Calculated properties

Calculations on the reaction Si-O + NH3 → Si-NH2 + H-O of one molecule with one Si-O bond in normal-density amorphous SiO2 generated by bond switching (at one 1.63 Å bond picked for a low transition state, with the attacked Si bonded to 4 O, and the leaving O to 2 Si at an angle of 133° to the bond) with r2SCAN+rVV10 (remark: barely checked against measurements; the glass is a bond-switching model; probably about 0.2 eV too low, to judge by coupled cluster on molecules) yield a TS energy (relative to the isolated molecule and bare glass) of 0.54 eV.